PBEsol predicts that NbRu3Si2 (P4/mmm, tetragonal) has a basal-plane resistivity scaling figure of merit (ρ0λ) of 6.718 10⁻¹⁶ Ω m², a ρλ figure of merit for c-axis transport of 35.85 10⁻¹⁶ Ω m², a Poisson's ratio (Hill) of 0.334, a polycrystalline longitudinal sound velocity of 6.550 km/s, a polycrystalline transverse sound velocity of 3.269 km/s and a Debye temperature from elastic constants of 460.7 K.
r2SCAN predicts that Sc2Ge (P63/mmc, hexagonal) has a mass density of 4.603 g cm⁻³, a mean NN distance of 2.828 Å, a unit-cell edge length a of 4.774 Å, a lattice parameter c of 5.942 Å and a Ge-site bond length averaged over the 11 nearest neighbours of 3.000 Å.
PBEsol predicts that MgCoB (P4/nmm, tetragonal) has an E_f of -0.25 eV atom⁻¹.
r2SCAN gives Hf2Sn (I4/mcm, tetragonal) (constrained to the Hf2Ge lattice) a resistivity ρ at 300 K of 19.2 μΩ·cm.
HSE06+D3 gives orthorhombic silicon disulfide (+3% uniaxial deformation along [100]) a maximum first-shell bond length around silicon of 2.126 Å.
PBEsol+D3 predicts that LaFClI (R3m, rhombohedral) ((0001) biaxial strain, ε = +1.5%) has a calculated band gap of 2.98 eV.
LDA gives MgTiRhTl (F-43m, cubic) (remark: doubtful) a static εr of 43.2.
PBEsol+SOC gives MgHfAuZn (F-43m, cubic) an average DOS within approximately ±0.2 eV of the Fermi level of 0.352 states/eV per atom, an average electron speed at the Fermi level of 6.665 10⁵ m/s, an arithmetic mean of the Voigt and Reuss shear moduli of 47.01 GPa, a Young's modulus (Voigt–Reuss–Hill average) of 124.5 GPa, an elastic stiffness coefficient c11 of 150.8 GPa and an elastic stiffness coefficient c12 of 101.2 GPa.
rMS-RPBEl predicts that HgZn7S7Se (P3m1, trigonal) (remark: doubtful: it includes the strain energy of another functional's geometry) has an E_f of -0.59 eV atom⁻¹.
PET-OMAD-S (machine-learned potential) gives InGa3As3N (Pm, monoclinic) an average volume per atom of 20.6 Å³ per atom.
r²SCAN+SOC predicts that ZrAuZn (Amm2, orthorhombic) has a calculated band gap of 0.00 eV.
PBEsol predicts that Ti2AuC (R-3m) has a resistivity ρ at 300 K of 43.3 μΩ·cm.